DFT results

Crystal & Symmetry & Case & Functional & Remark & Result & expt. \\
\hline
(110)-oriented B2 iron rhodium surface & Pm-3m & 10.5 Å thin film & DFT-PBEsol & doubtful & electronic DOS in a window of about ±0.2 eV centered on the Fermi energy 0.847 states/eV per atom & - \\
ScGaSb$_2$SeTe$_5$ & Pm & - & DFT-r2SCAN & doubtful: it includes the strain energy of another functional's geometry & alloy formation enthalpy from the Pm parent compounds GaSb$_3$SeTe$_5$ and GaSc$_3$SeTe$_5$ -1.945 meV atom⁻¹ & - \\
ZrSi2-type hafnium disilicide & - & Zr replacing Hf (Zr$_\text{Hf}$), doped with 10% zirconium & DFT-PBEsol & - & electronic DOS in a window of about ±0.4 eV centered on the Fermi energy 0.247 states/eV per atom & - \\
InGaAlSb3 & Pmm2 & Te substituting for Sb (site 4 of 6), 1 in 12 & MACE-MPA-0 (machine-learned potential) & - & ΔE$_{sub}$ -0.07 eV & - \\
BiLiMg & F-43m & - & DFT-PBE & doubtful: the cell's symmetry or starting geometry may have kept it from a lower structure & computed bandgap 0.00 eV & band gap 0.4 eV (antifluorite type) \\
(10-10)-oriented hexagonal-diamond germanium surface & P6$_3$/mmc & H-terminated 10.4 Å slab & DFT-PBEsol & - & E$_{vac}$ − E$_{CBM}$ 3.63 eV & - \\
Sn$_3$Ge$_4$Si$_2$C & Cm & - & MACE-MPA-0 (machine-learned potential) & - & v$_L$ (polycrystal) 4.381 km s⁻¹; aggregate shear-wave velocity V$_S$ 2.316 km s⁻¹; θ$_D$ from the mean sound velocity 270.0 K & - \\
β-FeB & Pnma & (001) surface, 4.0 Å film & DFT-PBE & - & magnetic moment 1.00 μB/atom & - \\
rock-salt zirconium monocarbide & Fm-3m & Bi replacing Zr (Bi$_\text{Zr}$), site fraction 1/16 & DFT-r2SCAN & - & ΔE$_{sub}$ 7.82 eV & - \\
Si3Ge3N8 & R3 & neutral N vacancy (next to 3 Ge), 28-atom cell & DFT-HSE06 & - & computed electronic gap between occupied and empty levels 0.000 eV; net spin magnetic moment per cell 0.998 Bohr magnetons; largest on-site spin moment 0.131 Bohr magnetons & - \\
VTiO$_3$ & R-3 & neutral vanadium-site vacancy (v$_\text{V}$), supercell of 40 atoms & DFT-PBE & not the ground state; doubtful: the moment doesn't fit the electron count, so bands are partly filled on this k-mesh & computed electronic gap between occupied and empty levels 0.000 eV & - \\
(110)-oriented cubic potassium silicofluoride surface & - & 11.5 Å thin film & PBE+D3(BJ) & - & IP 8.30 eV & - \\